Calculated properties

Compound, Space group, System, Theory, Remark, Result
cubic Co₂GaGe, "Fm3̄m, cubic", -, rev-vdW-DF2, -, DOS within ~0.2 eV of EF 0.420 states/eV per atom; avg. Fermi velocity vF 4.476 10⁵ m/s; spin polarization around the Fermi energy 25.56 %; max. atomic spin moment ms 0.638 μ_B
rhombohedral VInO₂, "R3̄m, rhombohedral", -, r²SCAN, "doubtful: the cells may be in different spin or electronic states, so their differences needn't come from the stated change", DOS within ~0.2 eV of EF 0.523 states/eV per atom; avg. Fermi velocity vF 1.926 10⁵ m/s
tetragonal Nb₂Pt, "I4/mcm, tetragonal", under 9 GPa, r²SCAN+SOC, -, DOS within ~0.2 eV of EF 0.835 states/eV per atom
tetragonal TaAuPtPd, "I4̄m2, tetragonal", -, GGA-PBEsol, -, DOS within ~0.2 eV of EF 0.741 states/eV per atom; avg. Fermi velocity vF 2.849 10⁵ m/s; G_Hill 80.71 GPa; VRH-averaged elastic modulus E 218.5 GPa; elastic tensor component C11 316.2 GPa; elastic tensor component C12 217.6 GPa
trigonal In₂NAs, "P3m1, trigonal", -, TM, -, DOS within ~0.2 eV of EF 0.180 states/eV per atom; avg. Fermi velocity vF 3.652 10⁵ m/s
TaCu2Al3, P4/mmm, on the lattice of TaCu2Zn3, HSE, -, DOS within ~0.2 eV of EF 0.280 states/eV per atom
Sc2TiRh3, Cmmm, -, HSE03, -, DOS within ~0.2 eV of EF 0.565 states/eV per atom
CdIrNiPb, F-43m, -, LAK, -, DOS within ~0.2 eV of EF 0.816 states/eV per atom; avg. Fermi velocity vF 3.620 10⁵ m/s
tetragonal AgNi₂Ga, "P4/mmm, tetragonal", -, LAK, -, DOS within ~0.2 eV of EF 0.328 states/eV per atom
La2SbO2, I4/mmm, -, r²SCAN, -, DOS within ~0.2 eV of EF 0.169 states/eV per atom; isotropically averaged Drude plasma energy 4.073 eV; intraband plasma energy for polarisation parallel to the basal plane 4.985 eV; free-carrier plasma energy in the c direction 0.256 eV; (ρλ)_avg over directions 27.41 10⁻¹⁶ Ω m²; resistivity–mean free path product in the basal plane 18.30 10⁻¹⁶ Ω m²
rhombohedral Ga₄AlAsSb₄, "R3m, rhombohedral", -, GGA-PBEsol, -, DOS within ~0.2 eV of EF 0.035 states/eV per atom
Mg3ZnAg2, P4/mmm, -, r²SCAN, -, DOS within ~0.2 eV of EF 0.283 states/eV per atom; isotropically averaged Drude plasma energy 7.766 eV; intraband plasma energy for polarisation parallel to the basal plane 7.928 eV; free-carrier plasma energy in the c direction 7.430 eV; (ρλ)_avg over directions 10.54 10⁻¹⁶ Ω m²; resistivity–mean free path product in the basal plane 10.09 10⁻¹⁶ Ω m²